Calculated properties

At the DFT (r2SCAN) level, YScB$_{4}$ (yttrium scandium boride) (space group P6/mmm) shows an ε$_{2}$^inter(0.5 eV) of 7.5, an ε$_{2}$^inter(0.75 eV) of 3.1, an ε$_{2}$^inter(1 eV) of 2.2, an ε$_{2}$^inter(1.25 eV) of 2.6, an ε$_{2}$^inter(1.5 eV) of 3.9 and an ε$_{2}$^inter(2 eV) of 9.4.

According to DFT (r2SCAN), ZrZn$_{7}$ intermetallic (space group P4/mmm) has an ε$_{2}$^inter(0.5 eV) of 31, an ε$_{2}$^inter(0.75 eV) of 24, an ε$_{2}$^inter(1 eV) of 22, an ε$_{2}$^inter(1.25 eV) of 26, an ε$_{2}$^inter(1.5 eV) of 28 and an ε$_{2}$^inter(2 eV) of 35.

According to DFT (r2SCAN), ZnGa$_{2}$Al intermetallic (space group P4/mmm) has an ε$_{2}$^inter(0.5 eV) of 126, an ε$_{2}$^inter(0.75 eV) of 62, an ε$_{2}$^inter(1 eV) of 66, an ε$_{2}$^inter(1.25 eV) of 53, an ε$_{2}$^inter(1.5 eV) of 37 and an ε$_{2}$^inter(2 eV) of 23.

According to DFT (r2SCAN), YPd$_{4}$CuAl$_{2}$ intermetallic (space group R-3m) has an ε$_{2}$^inter(3 eV) of 7.2 and an ε$_{2}$^inter(5 eV) of 6.5.

At the DFT (r2SCAN) level, ordered ScSe$_{0.8}$S$_{0.2}$ (space group I4/m) shows an ε$_{2}$^inter(0.5 eV) of 35, an ε$_{2}$^inter(0.75 eV) of 57, an ε$_{2}$^inter(1 eV) of 31, an ε$_{2}$^inter(1.25 eV) of 14, an ε$_{2}$^inter(1.5 eV) of 8.8 and an ε$_{2}$^inter(2 eV) of 3.9.

According to r2SCAN+rVV10, CeEuP2 (space group R-3m) has an ε$_{2}$^inter(3 eV) of 8.0 and an ε$_{2}$^inter(5 eV) of 7.8.

According to DFT (r2SCAN), Ru$_{2}$HfGa intermetallic (space group Fm-3m) has an ε$_{2}$^inter(3 eV) of 11 and an ε$_{2}$^inter(5 eV) of 16.

According to r2SCAN+rVV10, ErBi intermetallic (space group Fm-3m) has an ε$_{2}$^inter(0.5 eV) of 8.8, an ε$_{2}$^inter(0.75 eV) of 2.2, an ε$_{2}$^inter(1 eV) of 6.1, an ε$_{2}$^inter(1.25 eV) of 15, an ε$_{2}$^inter(1.5 eV) of 14 and an ε$_{2}$^inter(2 eV) of 13.

At the DFT (r2SCAN) level, ordered Zr$_{0.5}$Ti$_{0.5}$Co (space group Fm-3m) shows an ε$_{2}$^inter(0.5 eV) of 24, an ε$_{2}$^inter(0.75 eV) of 22, an ε$_{2}$^inter(1 eV) of 16, an ε$_{2}$^inter(1.25 eV) of 13, an ε$_{2}$^inter(1.5 eV) of 16 and an ε$_{2}$^inter(2 eV) of 19.

According to DFT (r2SCAN), Sr3Zn2Sn4 (space group C2/m) has an ε$_{2}$^inter(3 eV) of 13 and an ε$_{2}$^inter(5 eV) of 5.5.

At the DFT (r2SCAN) level, Ta$_{3}$GaSi (tantalum gallium silicide) (space group Cmmm) shows an ε$_{2}$^inter(3 eV) of 16 and an ε$_{2}$^inter(5 eV) of 11.

According to DFT (r2SCAN), Sc$_{4}$Ni$_{2}$Pd intermetallic (space group R-3m) has an ε$_{2}$^inter(3 eV) of 11 and an ε$_{2}$^inter(5 eV) of 9.5.

According to DFT (r2SCAN), ScRu2Sn (space group P4/mmm) has an ε$_{2}$^inter(0.5 eV) of 22, an ε$_{2}$^inter(0.75 eV) of 9.6, an ε$_{2}$^inter(1 eV) of 6.9, an ε$_{2}$^inter(1.25 eV) of 8.3, an ε$_{2}$^inter(1.5 eV) of 12 and an ε$_{2}$^inter(2 eV) of 18.

According to DFT (r2SCAN), UIn$_{3}$ intermetallic (space group Pm-3m) has an ε$_{2}$^inter(3 eV) of 11 and an ε$_{2}$^inter(5 eV) of 11.

According to DFT (r2SCAN), TiPdCuSn intermetallic (space group F-43m) has an ε$_{2}$^inter(0.5 eV) of 4.5, an ε$_{2}$^inter(0.75 eV) of 23, an ε$_{2}$^inter(1 eV) of 20, an ε$_{2}$^inter(1.25 eV) of 18, an ε$_{2}$^inter(1.5 eV) of 21 and an ε$_{2}$^inter(2 eV) of 14.

At the DFT (r2SCAN) level, Ca$_{2}$In$_{5}$Bi intermetallic (space group Pbam) shows an ε$_{2}$^inter(3 eV) of 6.2 and an ε$_{2}$^inter(5 eV) of 4.4.